Computed values

| compound | system | theory | remark | E_ads − E_ads(clean surface), positive if weaker [eV] |
|---|---|---|---|---|
| CH3 on Me-amd-precovered Ru(10-15) (2.4 Me-amd/nm²) | 1.69 nm² cell, Me-amd: N,N'-dimethylacetamidinate | optB88-vdW//rev-vdW-DF2 | the same calculation in rev-vdW-DF2 missed its lab check on clean surfaces; the clean surface's cell may differ in width | 0.59 |
| RhF6 adsorbed on Rh(111) precovered with 11.9 Al per nm² | 1.01 nm² cell | r2SCAN+rVV10//rev-vdW-DF2 | the same calculation in rev-vdW-DF2 missed its lab check on clean surfaces; it may split as it lands; the energy of spin polarization is rev-vdW-DF2's; the search may have missed a lower arrangement of the layer; the slab's lower magnetic state isn't used | -4.69 |